Relaxed structures from a DFT study of Ga on Si's site at the threading edge (a-type) dislocation in SiC (P63mc)

They can include metastable forms and reference structures, such as a clean host or a free molecule. Learned potentials proposed many of the starting structures, and made any amorphous part.

The defect in the dipole's cell (C240GaSi239, net moment 1 μB), relaxed in r2SCAN:
480
Lattice="13.9724 -16.1839 0.0157 16.7774 16.1839 -0.0009 0 0 10.0766" pbc="T T T"
Si 19.75 -5.739 0.012
Si 3.009 -3.274 0.005
Si 8.905 -3.331 0.008
Si 11.854 -3.199 0.008
Si 18.037 -3.056 0.012
Si 9.948 -0.523 0.006
Si 16.02 -0.385 0.011
Si 23.342 -0.29 0.017
Si 4.052 2.109 0.01
Si 7.652 2.099 0.022
Si 4.806 -0.775 0.076
Si 7.111 -0.802 0.11
Si 19.163 -0.257 0.064
C 5.958 -3.476 1.849
C 19.726 2.592 1.838
C 14.846 -13.967 1.899
C 10.43 -11.254 1.889
C 13.497 -11.278 1.898
C 16.631 -11.313 1.908
C 9 -8.597 1.883
C 12.039 -8.608 1.893
C 15.118 -8.592 1.9
C 18.236 -8.563 1.907
C 21.333 -8.534 1.91
C 7.485 -6.012 1.876
C 10.504 -5.964 1.887
C 13.531 -5.907 1.896
C 16.617 -5.848 1.9
C 19.76 -5.72 1.914
C 22.893 -5.739 1.907
C 8.907 -3.364 1.884
C 3.022 -3.268 1.887
C 11.852 -3.225 1.896
C 14.887 -3.167 1.901
C 18.018 -3.065 1.904
C 24.612 -3.072 1.905
C 21.374 -2.905 1.903
C 7.292 -0.758 1.937
C 4.674 -0.685 1.925
C 1.835 -0.495 1.875
C 10.032 -0.544 1.885
C 12.97 -0.456 1.889
C 15.978 -0.388 1.891
C 26.524 -0.413 1.901
C 29.588 -0.446 1.898
C 23.418 -0.304 1.907
C 18.945 -0.138 1.894
C 4.11 2.096 1.896
C 7.51 2.06 1.904
C 10.779 2.216 1.892
C 28.515 2.249 1.892
C 13.881 2.3 1.881
C 25.492 2.304 1.882
C 16.846 2.405 1.854
C 22.596 2.484 1.854
C 5.822 4.818 1.893
C 8.979 4.891 1.901
C 12.103 4.978 1.89
C 15.157 5.039 1.879
C 24.197 5.025 1.876
C 18.154 5.11 1.873
C 21.185 5.134 1.877
C 22.726 7.646 1.876
C 10.468 7.681 1.893
C 13.562 7.701 1.886
C 16.611 7.718 1.881
C 19.652 7.69 1.878
C 21.201 10.212 1.874
C 18.178 10.328 1.882
C 12.054 10.391 1.887
C 15.138 10.377 1.884
C 16.818 13.03 1.886
C 13.763 13.063 1.887
Si 13.212 -14.861 2.527
Si 11.922 -12.163 2.525
Si 15.021 -12.185 2.524
Si 10.501 -9.493 2.524
Si 13.566 -9.496 2.526
Si 16.672 -9.493 2.527
Si 19.791 -9.506 2.526
Si 9.002 -6.861 2.523
Si 5.949 -6.822 2.521
Si 12.03 -6.839 2.525
Si 15.094 -6.789 2.526
Si 18.213 -6.71 2.529
Si 21.323 -6.67 2.532
Si 4.45 -4.253 2.514
Si 7.455 -4.296 2.515
Si 10.422 -4.213 2.522
Si 13.412 -4.12 2.526
Si 16.507 -4.041 2.533
Si 26.138 -4.004 2.533
Si 22.962 -3.91 2.54
Si 19.71 -3.839 2.544
Si 5.975 -1.776 2.51
Si 8.726 -1.618 2.521
Si 3.19 -1.508 2.533
Si 11.571 -1.438 2.521
Si 14.56 -1.376 2.522
Si 17.653 -1.278 2.528
Si 24.901 -1.302 2.54
Si 28 -1.348 2.532
Si 5.723 0.969 2.469
Si 9.29 1.18 2.505
Si 2.374 1.253 2.505
Si 12.443 1.32 2.513
Si 15.476 1.39 2.511
Si 26.926 1.357 2.527
Si 23.935 1.453 2.53
Si 18.387 1.558 2.496
Si 4.213 3.913 2.501
Si 7.423 3.897 2.5
Si 10.595 4.021 2.51
Si 13.683 4.089 2.512
Si 25.652 4.072 2.522
Si 16.695 4.161 2.511
Si 22.66 4.228 2.525
Si 19.678 4.295 2.524
Si 8.929 6.728 2.516
Si 12.035 6.781 2.516
Si 15.1 6.81 2.516
Si 18.128 6.842 2.518
Si 21.184 6.847 2.522
Si 24.235 6.761 2.521
Si 19.666 9.412 2.52
Si 10.477 9.503 2.517
Si 13.586 9.486 2.516
Si 16.64 9.47 2.518
Si 15.258 12.147 2.518
Si 18.268 12.076 2.52
Si 17.062 14.803 2.516
Si 21.785 -1.148 2.602
Si 21.114 1.777 2.615
C 5.956 -1.865 4.327
C 13.262 -14.867 4.426
C 11.944 -12.172 4.421
C 15.039 -12.189 4.424
C 10.508 -9.504 4.415
C 13.573 -9.505 4.422
C 16.678 -9.496 4.429
C 19.794 -9.519 4.435
C 9.003 -6.874 4.406
C 12.027 -6.854 4.416
C 5.946 -6.831 4.401
C 15.086 -6.804 4.426
C 18.215 -6.718 4.436
C 21.325 -6.679 4.439
C 4.443 -4.282 4.387
C 7.455 -4.327 4.391
C 10.415 -4.241 4.405
C 13.385 -4.14 4.42
C 16.478 -4.071 4.435
C 26.159 -4.011 4.434
C 19.719 -3.824 4.449
C 8.75 -1.697 4.401
C 3.233 -1.529 4.407
C 11.521 -1.467 4.415
C 14.486 -1.404 4.416
C 17.505 -1.361 4.378
C 28.059 -1.359 4.425
C 24.974 -1.306 4.425
C 21.94 -1.227 4.41
C 5.66 1.053 4.415
C 9.26 1.178 4.422
C 2.411 1.257 4.416
C 12.384 1.307 4.417
C 26.979 1.346 4.42
C 15.413 1.369 4.411
C 23.99 1.428 4.411
C 18.31 1.638 4.351
C 21.15 1.657 4.38
C 4.217 3.923 4.411
C 7.414 3.87 4.415
C 10.579 4.009 4.414
C 13.661 4.074 4.412
C 25.669 4.06 4.416
C 16.669 4.163 4.408
C 22.675 4.211 4.401
C 19.68 4.275 4.401
C 8.923 6.713 4.419
C 12.029 6.771 4.416
C 15.093 6.806 4.41
C 18.125 6.832 4.402
C 21.183 6.838 4.399
C 24.239 6.756 4.406
C 19.664 9.401 4.398
C 10.48 9.493 4.422
C 13.593 9.479 4.414
C 16.647 9.463 4.406
C 15.283 12.137 4.41
C 18.286 12.066 4.4
C 17.116 14.787 4.411
C 22.968 -3.921 4.451
Si 14.88 -13.973 5.047
Si 10.445 -11.262 5.045
Si 13.512 -11.285 5.044
Si 16.638 -11.317 5.04
Si 9.002 -8.604 5.043
Si 12.042 -8.617 5.044
Si 15.117 -8.601 5.044
Si 18.237 -8.574 5.046
Si 21.332 -8.548 5.048
Si 7.481 -6.031 5.042
Si 10.498 -5.981 5.043
Si 13.518 -5.92 5.044
Si 16.603 -5.864 5.048
Si 19.756 -5.732 5.049
Si 5.954 -3.522 5.045
Si 8.896 -3.421 5.048
Si 3.048 -3.284 5.034
Si 11.821 -3.243 5.042
Si 14.847 -3.182 5.043
Si 17.965 -3.063 5.049
Si 4.79 -0.703 5.001
Si 12.897 -0.474 5.046
Si 15.893 -0.413 5.033
Si 26.603 -0.421 5.048
Si 23.519 -0.316 5.037
Si 7.501 2.017 5.038
Si 4.111 2.11 5.022
Si 10.753 2.208 5.037
Si 28.555 2.239 5.048
Si 13.844 2.279 5.038
Si 16.807 2.401 5.04
Si 19.717 2.53 5.036
Si 22.614 2.462 5.039
Si 5.822 4.805 5.031
Si 8.97 4.866 5.027
Si 12.092 4.963 5.033
Si 15.142 5.032 5.036
Si 24.206 5.021 5.043
Si 18.15 5.094 5.038
Si 21.184 5.116 5.033
Si 22.722 7.636 5.04
Si 10.469 7.664 5.034
Si 13.563 7.693 5.035
Si 16.613 7.708 5.036
Si 19.651 7.679 5.037
Si 21.198 10.198 5.039
Si 18.188 10.32 5.035
Si 12.068 10.383 5.037
Si 15.152 10.369 5.036
Si 16.852 13.02 5.036
Si 13.801 13.056 5.035
Si 22.901 -5.759 5.055
Si 24.648 -3.075 5.055
Si 21.394 -2.931 5.086
Si 7.265 -1.019 5.096
Si 9.959 -0.562 5.063
Si 1.915 -0.505 5.056
Si 29.658 -0.454 5.053
Ga 18.759 -0.1 5.1
Si 25.532 2.293 5.05
C 14.867 -13.969 6.941
C 13.505 -11.274 6.934
C 16.629 -11.309 6.936
C 10.441 -11.249 6.931
C 9.007 -8.58 6.923
C 12.041 -8.599 6.931
C 15.116 -8.591 6.938
C 18.236 -8.577 6.945
C 21.334 -8.546 6.947
C 7.486 -5.999 6.916
C 10.496 -5.948 6.925
C 13.521 -5.901 6.934
C 16.612 -5.855 6.945
C 19.752 -5.74 6.948
C 5.954 -3.499 6.906
C 8.871 -3.35 6.914
C 3.041 -3.281 6.904
C 11.815 -3.22 6.926
C 14.86 -3.168 6.935
C 17.998 -3.077 6.949
C 24.601 -3.062 6.95
C 5.131 -0.785 6.875
C 6.771 -0.808 6.889
C 2.036 -0.51 6.938
C 9.805 -0.548 6.94
C 12.868 -0.466 6.932
C 29.68 -0.452 6.941
C 15.91 -0.414 6.925
C 26.601 -0.42 6.937
C 23.554 -0.335 6.914
C 4.109 2.113 6.925
C 7.586 2.091 6.935
C 10.796 2.23 6.933
C 28.544 2.246 6.937
C 13.876 2.293 6.928
C 25.522 2.301 6.934
C 16.869 2.355 6.928
C 22.635 2.544 6.897
C 19.744 2.567 6.9
C 5.832 4.798 6.932
C 8.995 4.902 6.923
C 12.11 4.986 6.925
C 15.165 5.033 6.923
C 18.161 5.113 6.915
C 24.21 5.055 6.92
C 21.185 5.171 6.9
C 10.47 7.686 6.929
C 13.567 7.706 6.926
C 16.615 7.724 6.919
C 19.649 7.708 6.912
C 22.727 7.669 6.915
C 21.198 10.221 6.912
C 18.183 10.336 6.915
C 12.055 10.399 6.93
C 15.147 10.385 6.923
C 16.848 13.032 6.919
C 13.78 13.066 6.924
C 22.88 -5.732 6.954
C 21.309 -2.871 6.976
C 18.941 -0.335 7.018
Si 4.58 -2.494 7.545
Si 22.327 0.846 7.543
Si 21.194 3.475 7.544
Si 13.358 -13.05 7.568
Si 16.524 -13.111 7.569
Si 11.992 -10.37 7.565
Si 15.083 -10.392 7.565
Si 18.23 -10.431 7.567
Si 8.967 -10.314 7.565
Si 7.491 -7.713 7.562
Si 10.524 -7.703 7.564
Si 13.568 -7.691 7.565
Si 16.661 -7.673 7.567
Si 19.776 -7.609 7.568
Si 22.877 -7.586 7.571
Si 5.958 -5.183 7.562
Si 8.964 -5.095 7.567
Si 11.969 -5.004 7.562
Si 15.023 -4.966 7.564
Si 18.13 -4.887 7.564
Si 24.489 -4.863 7.569
Si 21.309 -4.772 7.576
Si 7.342 -2.546 7.568
Si 10.247 -2.329 7.564
Si 13.258 -2.256 7.561
Si 16.33 -2.2 7.563
Si 26.257 -2.192 7.568
Si 19.495 -2.065 7.588
Si 23.073 -2.08 7.571
Si 3.757 0.34 7.566
Si 8.089 0.337 7.585
Si 0.562 0.445 7.56
Si 11.235 0.452 7.568
Si 14.298 0.511 7.561
Si 25.159 0.537 7.568
Si 28.21 0.478 7.57
Si 17.306 0.58 7.585
Si 20.114 0.888 7.577
Si 5.842 2.927 7.569
Si 9.128 3.093 7.557
Si 12.281 3.193 7.557
Si 27.076 3.172 7.568
Si 15.323 3.253 7.558
Si 24.132 3.324 7.56
Si 18.253 3.38 7.556
Si 7.39 5.776 7.553
Si 10.522 5.863 7.553
Si 13.616 5.918 7.555
Si 16.643 5.971 7.556
Si 19.66 5.991 7.557
Si 22.717 5.956 7.56
Si 21.19 8.509 7.558
Si 12.022 8.599 7.555
Si 15.099 8.612 7.555
Si 18.144 8.592 7.555
Si 19.729 11.158 7.555
Si 13.635 11.286 7.554
Si 16.705 11.262 7.554
Si 18.424 13.901 7.554
Si 15.382 13.959 7.553
C 8.956 -10.309 9.446
C 7.494 -7.697 9.442
C 5.963 -5.152 9.434
C 8.981 -5.077 9.449
C 4.523 -2.479 9.428
C 7.4 -2.503 9.435
C 3.567 0.368 9.434
C 8.285 0.377 9.442
C 11.344 0.476 9.449
C 22.047 0.857 9.437
C 15.362 3.277 9.439
C 24.1 3.326 9.432
C 18.296 3.39 9.423
C 21.205 3.53 9.41
C 13.628 5.932 9.449
C 16.656 5.98 9.441
C 19.665 6.011 9.436
C 22.723 5.975 9.437
C 21.196 8.522 9.44
C 15.097 8.621 9.448
C 18.14 8.601 9.443
C 19.715 11.165 9.444
C 16.688 11.273 9.448
C 18.374 13.913 9.445
C 15.333 13.967 9.448
C 14.434 -15.726 9.459
C 16.493 -13.102 9.472
C 13.32 -13.04 9.463
C 11.978 -10.361 9.457
C 15.072 -10.384 9.466
C 18.229 -10.431 9.474
C 10.525 -7.695 9.452
C 13.57 -7.68 9.461
C 16.665 -7.666 9.468
C 19.776 -7.599 9.475
C 22.877 -7.578 9.475
C 11.985 -4.988 9.458
C 15.042 -4.952 9.463
C 18.147 -4.878 9.468
C 24.475 -4.855 9.47
C 21.312 -4.771 9.481
C 10.299 -2.305 9.453
C 13.31 -2.239 9.458
C 16.386 -2.183 9.467
C 26.208 -2.186 9.468
C 19.578 -2.071 9.505
C 23.023 -2.081 9.476
C 14.389 0.532 9.451
C 25.031 0.549 9.464
C 28.125 0.487 9.462
C 17.44 0.613 9.463
C 20.418 0.896 9.456
C 5.845 2.887 9.466
C 9.159 3.111 9.464
C 12.32 3.212 9.454
C 27.037 3.183 9.453
C 7.39 5.779 9.461
C 10.532 5.877 9.458
C 12.019 8.608 9.453
C 13.617 11.295 9.451
Si 14.817 -13.963 10.086
Si 13.485 -11.266 10.084
Si 16.613 -11.304 10.087
Si 10.421 -11.239 10.082
Si 9 -8.572 10.081
Si 12.037 -8.59 10.082
Si 15.113 -8.581 10.084
Si 18.233 -8.571 10.085
Si 21.333 -8.538 10.088
Si 7.487 -5.977 10.08
Si 10.505 -5.939 10.082
Si 13.534 -5.886 10.082
Si 16.623 -5.839 10.082
Si 22.881 -5.731 10.084
Si 5.955 -3.436 10.064
Si 14.901 -3.146 10.084
Si 24.573 -3.049 10.083
Si 21.31 -2.905 10.077
Si 1.905 -0.498 10.068
Si 12.964 -0.446 10.081
Si 26.501 -0.406 10.088
Si 29.596 -0.442 10.087
Si 10.853 2.243 10.078
Si 13.936 2.309 10.072
Si 25.465 2.315 10.078
Si 28.492 2.254 10.084
Si 16.927 2.381 10.064
Si 22.57 2.535 10.06
Si 19.82 2.572 10.06
Si 5.831 4.797 10.071
Si 9.011 4.916 10.077
Si 12.131 4.998 10.074
Si 15.185 5.045 10.071
Si 18.184 5.117 10.072
Si 24.19 5.054 10.076
Si 21.188 5.191 10.081
Si 10.476 7.693 10.072
Si 13.571 7.714 10.072
Si 16.62 7.728 10.074
Si 19.653 7.721 10.078
Si 22.73 7.681 10.078
Si 21.203 10.242 10.077
Si 18.173 10.341 10.076
Si 12.046 10.408 10.071
Si 15.136 10.392 10.074
Si 16.812 13.043 10.076
Si 13.747 13.077 10.073

The defect in the dipole's cell (C240GaSi239, net moment 1 μB), relaxed in r2SCAN:
480
Lattice="13.9724 -16.1839 0.0157 16.7774 16.1839 -0.0009 0 0 10.0766" pbc="T T T"
Si 19.75 -5.752 0.012
Si 3.005 -3.27 0.006
Si 8.902 -3.33 0.009
Si 11.852 -3.199 0.008
Si 9.947 -0.524 0.007
Si 12.964 -0.447 0.007
Si 16.025 -0.39 0.013
Si 26.495 -0.399 0.013
Si 23.345 -0.279 0.033
Si 4.048 2.108 0.01
Si 7.651 2.098 0.023
Si 10.853 2.242 0.004
Si 9.011 4.913 0.001
Si 21.187 5.196 0.008
Si 16.805 13.046 0
Si 4.804 -0.773 0.076
Si 7.111 -0.802 0.111
Si 19.175 -0.265 0.071
C 5.955 -3.473 1.85
C 19.731 2.587 1.85
C 14.844 -13.966 1.898
C 13.497 -11.274 1.897
C 16.628 -11.314 1.907
C 10.433 -11.243 1.888
C 9 -8.589 1.883
C 12.039 -8.602 1.892
C 15.116 -8.59 1.9
C 18.23 -8.573 1.906
C 21.331 -8.545 1.908
C 7.483 -6.008 1.877
C 10.504 -5.96 1.887
C 13.53 -5.904 1.895
C 16.615 -5.848 1.9
C 22.89 -5.756 1.907
C 19.745 -5.749 1.913
C 8.906 -3.364 1.885
C 3.019 -3.265 1.887
C 11.852 -3.224 1.897
C 14.885 -3.167 1.899
C 18.016 -3.065 1.905
C 24.589 -3.067 1.906
C 21.326 -3.014 1.875
C 7.295 -0.76 1.937
C 4.675 -0.683 1.926
C 1.833 -0.494 1.875
C 10.035 -0.544 1.887
C 12.976 -0.457 1.893
C 15.994 -0.397 1.901
C 26.526 -0.407 1.901
C 29.586 -0.443 1.897
C 19.011 -0.161 1.91
C 23.47 -0.239 1.884
C 4.107 2.096 1.896
C 7.509 2.058 1.904
C 10.782 2.214 1.895
C 13.888 2.297 1.886
C 25.502 2.326 1.88
C 28.516 2.254 1.89
C 16.867 2.39 1.87
C 22.61 2.515 1.856
C 5.82 4.813 1.893
C 8.98 4.886 1.901
C 12.106 4.975 1.893
C 15.161 5.035 1.884
C 24.201 5.039 1.876
C 18.154 5.112 1.875
C 21.181 5.14 1.881
C 10.468 7.674 1.893
C 13.561 7.701 1.888
C 16.608 7.72 1.883
C 19.648 7.694 1.88
C 22.723 7.651 1.878
C 21.197 10.216 1.875
C 18.173 10.331 1.883
C 12.048 10.393 1.888
C 15.133 10.38 1.885
C 16.812 13.032 1.886
C 13.753 13.065 1.887
Si 13.209 -14.859 2.526
Si 11.921 -12.159 2.524
Si 15.018 -12.184 2.523
Si 10.502 -9.487 2.524
Si 13.565 -9.494 2.525
Si 16.669 -9.497 2.526
Si 19.788 -9.511 2.525
Si 9 -6.856 2.523
Si 5.946 -6.817 2.522
Si 12.029 -6.836 2.525
Si 15.093 -6.787 2.525
Si 18.209 -6.723 2.526
Si 21.32 -6.682 2.528
Si 7.453 -4.293 2.516
Si 4.446 -4.25 2.515
Si 10.42 -4.211 2.522
Si 13.41 -4.119 2.524
Si 16.507 -4.039 2.525
Si 26.118 -3.996 2.532
Si 19.721 -3.872 2.53
Si 22.923 -3.913 2.527
Si 5.975 -1.773 2.511
Si 8.727 -1.619 2.522
Si 3.188 -1.504 2.533
Si 11.573 -1.438 2.521
Si 14.566 -1.379 2.516
Si 17.688 -1.27 2.508
Si 24.873 -1.282 2.53
Si 27.992 -1.343 2.529
Si 5.715 0.973 2.47
Si 9.289 1.177 2.506
Si 2.369 1.254 2.505
Si 12.445 1.319 2.514
Si 15.482 1.385 2.511
Si 26.924 1.362 2.524
Si 18.415 1.518 2.491
Si 23.948 1.466 2.522
Si 4.21 3.913 2.501
Si 7.422 3.895 2.501
Si 10.595 4.019 2.511
Si 13.685 4.089 2.515
Si 25.656 4.083 2.521
Si 16.703 4.157 2.512
Si 22.667 4.246 2.529
Si 19.677 4.297 2.525
Si 8.928 6.724 2.515
Si 12.034 6.78 2.517
Si 15.099 6.812 2.518
Si 18.126 6.846 2.52
Si 24.236 6.771 2.522
Si 21.18 6.853 2.524
Si 19.662 9.417 2.521
Si 10.471 9.5 2.515
Si 13.58 9.49 2.517
Si 16.635 9.475 2.52
Si 18.262 12.081 2.521
Si 15.248 12.151 2.518
Si 17.058 14.806 2.515
Ga 21.615 -1.102 2.577
Si 21.144 1.822 2.637
C 5.955 -1.863 4.328
C 13.258 -14.865 4.425
C 11.942 -12.168 4.419
C 15.035 -12.187 4.423
C 10.507 -9.498 4.415
C 13.572 -9.5 4.421
C 16.675 -9.497 4.428
C 19.791 -9.522 4.434
C 9.002 -6.869 4.406
C 5.942 -6.829 4.402
C 12.027 -6.849 4.416
C 15.088 -6.794 4.425
C 18.211 -6.721 4.434
C 21.322 -6.687 4.437
C 4.44 -4.278 4.388
C 7.454 -4.325 4.392
C 10.416 -4.237 4.406
C 13.389 -4.134 4.42
C 16.488 -4.047 4.431
C 26.151 -4.009 4.434
C 22.96 -3.926 4.445
C 19.72 -3.837 4.446
C 8.752 -1.696 4.402
C 3.231 -1.527 4.407
C 11.527 -1.466 4.416
C 14.504 -1.405 4.414
C 28.051 -1.356 4.423
C 17.598 -1.315 4.402
C 24.957 -1.302 4.422
C 5.658 1.055 4.416
C 9.263 1.177 4.423
C 2.408 1.259 4.416
C 12.388 1.308 4.42
C 15.415 1.377 4.416
C 23.986 1.433 4.41
C 26.975 1.351 4.418
C 18.321 1.56 4.401
C 21.147 1.657 4.387
C 4.214 3.922 4.411
C 7.413 3.868 4.415
C 10.58 4.008 4.416
C 13.663 4.075 4.416
C 25.667 4.067 4.415
C 16.679 4.154 4.41
C 22.675 4.221 4.404
C 19.664 4.268 4.403
C 8.922 6.71 4.418
C 12.029 6.769 4.417
C 15.094 6.802 4.412
C 18.121 6.835 4.404
C 21.176 6.839 4.401
C 24.238 6.764 4.407
C 19.66 9.404 4.399
C 10.477 9.49 4.42
C 13.589 9.479 4.415
C 16.642 9.466 4.407
C 15.276 12.14 4.41
C 18.282 12.069 4.401
C 17.111 14.79 4.411
C 21.897 -1.218 4.511
Si 14.874 -13.972 5.046
Si 10.443 -11.258 5.045
Si 13.51 -11.283 5.043
Si 16.634 -11.317 5.04
Si 9.001 -8.599 5.044
Si 12.041 -8.614 5.044
Si 15.117 -8.597 5.044
Si 18.233 -8.577 5.045
Si 21.33 -8.55 5.047
Si 7.478 -6.028 5.042
Si 10.497 -5.978 5.044
Si 13.518 -5.917 5.044
Si 16.607 -5.857 5.046
Si 22.898 -5.758 5.049
Si 19.755 -5.74 5.045
Si 5.951 -3.519 5.046
Si 8.894 -3.419 5.049
Si 3.043 -3.281 5.035
Si 11.821 -3.242 5.043
Si 14.852 -3.183 5.045
Si 24.634 -3.07 5.048
Si 4.787 -0.701 5.002
Si 12.896 -0.469 5.049
Si 26.589 -0.419 5.042
Si 23.493 -0.32 5.043
Si 7.497 2.017 5.039
Si 4.106 2.11 5.022
Si 10.751 2.209 5.039
Si 28.55 2.241 5.046
Si 13.838 2.287 5.044
Si 25.525 2.295 5.047
Si 19.741 2.533 5.045
Si 22.614 2.466 5.036
Si 5.819 4.804 5.03
Si 8.968 4.866 5.028
Si 12.091 4.965 5.035
Si 15.143 5.031 5.04
Si 24.206 5.028 5.044
Si 18.15 5.101 5.043
Si 21.181 5.115 5.035
Si 22.719 7.638 5.041
Si 10.466 7.665 5.033
Si 13.561 7.694 5.037
Si 16.61 7.713 5.039
Si 19.648 7.684 5.039
Si 21.195 10.202 5.04
Si 18.183 10.324 5.036
Si 12.061 10.386 5.036
Si 15.147 10.373 5.037
Si 16.845 13.023 5.036
Si 13.791 13.06 5.033
Si 17.999 -3.082 5.052
Si 21.404 -2.93 5.097
Si 7.265 -1.018 5.097
Si 9.96 -0.561 5.064
Si 1.91 -0.503 5.056
Si 29.65 -0.452 5.052
Si 15.867 -0.382 5.052
Si 18.659 -0.073 5.124
Si 16.801 2.405 5.055
C 14.864 -13.967 6.941
C 13.504 -11.27 6.933
C 16.627 -11.309 6.935
C 10.441 -11.243 6.93
C 9.006 -8.575 6.924
C 12.04 -8.595 6.931
C 15.115 -8.587 6.937
C 18.232 -8.581 6.944
C 21.332 -8.551 6.946
C 7.484 -5.996 6.917
C 10.495 -5.944 6.925
C 13.521 -5.897 6.934
C 16.612 -5.851 6.943
C 19.747 -5.75 6.945
C 22.877 -5.737 6.949
C 5.951 -3.497 6.907
C 3.037 -3.278 6.904
C 8.869 -3.348 6.915
C 11.815 -3.218 6.927
C 14.861 -3.165 6.935
C 18.001 -3.074 6.947
C 24.591 -3.061 6.948
C 5.13 -0.783 6.875
C 6.77 -0.807 6.889
C 2.033 -0.508 6.938
C 9.806 -0.548 6.941
C 12.871 -0.465 6.934
C 15.91 -0.409 6.931
C 26.599 -0.416 6.933
C 29.676 -0.45 6.94
C 18.944 -0.311 6.903
C 23.561 -0.327 6.925
C 4.106 2.114 6.926
C 7.586 2.09 6.936
C 10.797 2.229 6.935
C 28.542 2.25 6.935
C 13.877 2.295 6.934
C 25.522 2.309 6.931
C 16.866 2.368 6.935
C 19.744 2.577 6.904
C 22.633 2.552 6.897
C 5.83 4.795 6.932
C 8.995 4.9 6.923
C 12.11 4.986 6.927
C 15.164 5.035 6.927
C 18.159 5.119 6.919
C 24.209 5.061 6.921
C 21.182 5.176 6.902
C 10.469 7.683 6.929
C 13.565 7.707 6.927
C 16.612 7.728 6.921
C 19.646 7.712 6.914
C 22.723 7.673 6.916
C 21.194 10.225 6.913
C 18.179 10.34 6.916
C 12.05 10.4 6.93
C 15.142 10.387 6.924
C 16.843 13.034 6.919
C 13.773 13.069 6.924
C 21.3 -2.891 6.989
Si 4.576 -2.492 7.546
Si 22.339 0.852 7.547
Si 16.519 -13.111 7.569
Si 13.355 -13.048 7.567
Si 11.991 -10.367 7.564
Si 15.081 -10.391 7.564
Si 18.227 -10.434 7.566
Si 8.967 -10.31 7.565
Si 7.489 -7.71 7.563
Si 10.522 -7.7 7.564
Si 13.567 -7.69 7.564
Si 16.66 -7.673 7.566
Si 19.774 -7.616 7.566
Si 22.875 -7.588 7.57
Si 5.955 -5.181 7.564
Si 8.962 -5.094 7.567
Si 11.967 -5.003 7.563
Si 15.023 -4.967 7.564
Si 18.133 -4.894 7.567
Si 24.482 -4.861 7.568
Si 21.305 -4.788 7.577
Si 7.34 -2.545 7.569
Si 10.245 -2.329 7.564
Si 13.256 -2.257 7.563
Si 16.331 -2.204 7.565
Si 26.248 -2.187 7.567
Si 19.515 -2.086 7.568
Si 23.07 -2.074 7.581
Si 3.754 0.341 7.566
Si 8.088 0.337 7.586
Si 0.557 0.446 7.559
Si 11.232 0.453 7.57
Si 14.289 0.516 7.572
Si 25.163 0.544 7.569
Si 28.206 0.481 7.568
Si 17.283 0.61 7.588
Si 20.124 0.896 7.553
Si 5.838 2.926 7.569
Si 9.126 3.093 7.558
Si 12.278 3.195 7.562
Si 27.075 3.177 7.566
Si 15.318 3.263 7.569
Si 24.133 3.329 7.56
Si 18.257 3.391 7.563
Si 21.199 3.482 7.551
Si 7.388 5.773 7.553
Si 10.52 5.863 7.555
Si 13.613 5.922 7.558
Si 16.642 5.978 7.56
Si 19.66 5.997 7.561
Si 22.717 5.96 7.562
Si 21.188 8.514 7.56
Si 12.018 8.601 7.555
Si 15.095 8.617 7.557
Si 18.14 8.597 7.557
Si 19.725 11.162 7.557
Si 13.629 11.29 7.554
Si 16.7 11.266 7.555
Si 18.419 13.903 7.555
Si 15.375 13.962 7.553
C 8.956 -10.303 9.446
C 7.492 -7.694 9.443
C 5.96 -5.15 9.435
C 8.979 -5.076 9.45
C 4.52 -2.477 9.429
C 7.398 -2.503 9.435
C 3.565 0.368 9.434
C 8.287 0.376 9.442
C 20.411 0.891 9.436
C 22.044 0.866 9.433
C 15.366 3.275 9.449
C 24.1 3.334 9.432
C 18.297 3.392 9.429
C 21.201 3.533 9.417
C 16.655 5.982 9.445
C 19.663 6.015 9.439
C 22.72 5.979 9.439
C 21.193 8.526 9.441
C 15.094 8.623 9.449
C 18.137 8.604 9.445
C 19.711 11.168 9.446
C 16.683 11.275 9.449
C 18.369 13.915 9.446
C 15.327 13.97 9.448
C 14.432 -15.724 9.459
C 16.491 -13.102 9.472
C 13.32 -13.037 9.461
C 11.978 -10.356 9.456
C 15.072 -10.382 9.466
C 18.227 -10.436 9.473
C 10.524 -7.691 9.452
C 13.569 -7.678 9.461
C 16.665 -7.666 9.467
C 19.772 -7.609 9.473
C 22.876 -7.587 9.473
C 11.984 -4.986 9.458
C 15.041 -4.951 9.463
C 18.146 -4.878 9.469
C 24.468 -4.855 9.47
C 21.306 -4.796 9.469
C 10.297 -2.304 9.454
C 13.309 -2.238 9.459
C 16.383 -2.184 9.465
C 26.2 -2.181 9.468
C 19.568 -2.062 9.483
C 23.013 -2.079 9.484
C 11.346 0.475 9.451
C 14.393 0.531 9.459
C 28.124 0.492 9.46
C 17.45 0.607 9.457
C 25.037 0.562 9.455
C 5.844 2.884 9.466
C 9.161 3.108 9.465
C 12.323 3.21 9.458
C 27.039 3.191 9.45
C 7.39 5.773 9.46
C 10.533 5.872 9.459
C 13.629 5.931 9.452
C 12.017 8.608 9.454
C 13.611 11.298 9.451
Si 14.813 -13.962 10.085
Si 13.484 -11.263 10.084
Si 16.611 -11.305 10.086
Si 10.421 -11.234 10.081
Si 8.999 -8.568 10.081
Si 12.036 -8.587 10.082
Si 15.112 -8.58 10.083
Si 18.232 -8.577 10.085
Si 21.332 -8.544 10.086
Si 7.484 -5.974 10.082
Si 10.503 -5.937 10.082
Si 13.532 -5.885 10.082
Si 16.623 -5.84 10.082
Si 22.877 -5.74 10.085
Si 5.952 -3.434 10.065
Si 14.897 -3.148 10.083
Si 18.037 -3.055 10.084
Si 24.561 -3.045 10.089
Si 21.308 -2.933 10.083
Si 1.901 -0.497 10.068
Si 29.591 -0.439 10.087
Si 13.937 2.309 10.078
Si 25.468 2.321 10.078
Si 28.49 2.257 10.082
Si 16.935 2.38 10.071
Si 22.572 2.541 10.064
Si 19.82 2.569 10.061
Si 5.83 4.793 10.07
Si 12.131 4.998 10.076
Si 15.186 5.048 10.076
Si 18.184 5.123 10.075
Si 24.191 5.059 10.077
Si 10.475 7.69 10.073
Si 13.569 7.717 10.074
Si 16.616 7.733 10.077
Si 19.65 7.727 10.08
Si 22.728 7.685 10.08
Si 21.199 10.246 10.079
Si 18.168 10.345 10.078
Si 12.039 10.411 10.072
Si 15.13 10.396 10.074
Si 13.737 13.082 10.073
